Calculated properties

formula  system  method  remark  result
Ga-Zn-O in the amorphous phase (Ga:Zn at. ratio 1:1)  O atom (neighbours Ga at 1.89 Å (which has 5 O), Ga at 1.91 Å (5 O), Zn at 2.09 Å (4 O), Zn at 2.32 Å (5 O); 3.71 Å from the defect) at an O vacancy (charge +2; the missing O was bonded to 1 Ga and 3 Zn; nearest metals Ga at 2.1 Å, Zn at 2.7 Å, Zn at 2.8 Å, Zn at 2.9 Å and Ga at 3.2 Å)  LAK on r²SCAN geometries  such values missed their lab check; a learned potential made the glass; includes a lasting rearrangement of the glass; the sign means little, as η is near 1  ¹⁷O quadrupolar coupling constant C_Q 4.77 MHz; quadrupolar asymmetry 0.87
amorphous 1:2:1 indium-gallium-zinc oxide  O atom (bonded to 2 Ga and 1 Zn; 3.51 Å from the defect) at interstitial H (charge -1; as H on metal; nearest metals In at 1.7 Å, Ga at 1.8 Å, Ga at 2.5 Å, Zn at 3.1 Å and Ga at 3.4 Å)  r2SCAN meta-GGA  such values missed their lab check; a learned potential made the glass; usually not the lowest form at this charge; includes a lasting rearrangement of the glass  ¹⁷O quadrupolar coupling constant C_Q 6.10 MHz; quadrupolar asymmetry 0.40
amorphous In-Zn oxide (In:Zn = 1:2)  O atom (bonded to 1 In and 3 Zn; 2.96 Å from the defect) at an O vacancy (charge 0; the missing O was bonded to 2 In and 2 Zn; nearest metals In at 1.8 Å, Zn at 1.8 Å, Zn at 2.5 Å, In at 2.7 Å and Zn at 3.1 Å)  HSE06 on r²SCAN geometries  such values missed their lab check; a learned potential made the glass  ¹⁷O quadrupolar coupling constant C_Q -3.79 MHz
amorphous 3:1:1 indium-gallium-zinc oxide  O atom (bonded to 3 In and 1 Ga; 2.88 Å from the defect) at an O vacancy with one H 4.0 Å away (charge -1; as H on metal; the missing O was bonded to 2 In and 2 Zn; the metals nearest to the vacant site are Ga at 1.6 Å, In at 1.6 Å, Zn at 2.1 Å, Ga at 3.2 Å and Zn at 3.4 Å)  LAK on r²SCAN geometries  such values missed their lab check; a learned potential made the glass; it may ionize in a larger cell; metals trap two of the electrons, and in HSE06 such forms are almost never as stable as charge +1  ¹⁷O quadrupolar coupling constant C_Q -1.78 MHz
amorphous In-Ga oxide (In:Ga = 1:5)  O atom (bonded to 1 In and 2 Ga; 3.29 Å from the defect) at an O vacancy (charge +2; the missing O was bonded to 1 In and 2 Ga; nearest metals Ga at 2.1 Å, Ga at 2.3 Å, In at 2.4 Å, Ga at 3.1 Å and Ga at 3.2 Å)  r2SCAN meta-GGA  such values missed their lab check; a learned potential made the glass; includes a lasting rearrangement of the glass  ¹⁷O quadrupolar coupling constant C_Q 5.26 MHz; quadrupolar asymmetry 0.69
In-Ga-O in the amorphous phase (In:Ga at. ratio 1:2)  O atom (bonded to 3 Ga at 1.85 to 1.91 Å), melt-quench model no. 8, without defects  LAK on r²SCAN geometries  such values missed their lab check; a learned potential made the glass  ¹⁷O quadrupolar coupling constant C_Q 5.77 MHz
amorphous 3:2:1 indium-gallium-zinc oxide  O atom (bonded to 4 In; 3.04 Å from the defect) at an O vacancy (charge 0; the missing O was bonded to 2 In and 1 Ga; nearest metals In at 1.5 Å, In at 1.8 Å, Ga at 2.2 Å, In at 3.6 Å and Ga at 3.7 Å)  LAK on r²SCAN geometries  such values missed their lab check; a learned potential made the glass; the structure isn't a minimum in HSE06; the sign means little, as η is near 1  ¹⁷O quadrupolar coupling constant C_Q -1.84 MHz
Ga-Zn-O in the amorphous phase (Ga:Zn at. ratio 1:5)  O atom (bonded to 1 Ga and 2 Zn; 3.57 Å from the defect) at an O vacancy (charge +2; the missing O was bonded to 1 Ga and 2 Zn; nearest metals Zn at 1.8 Å, Zn at 1.8 Å, Ga at 2.9 Å, Zn at 3.1 Å and Zn at 3.5 Å)  r2SCAN meta-GGA  such values missed their lab check; a learned potential made the glass  ¹⁷O quadrupolar coupling constant C_Q 4.67 MHz; quadrupolar asymmetry 0.20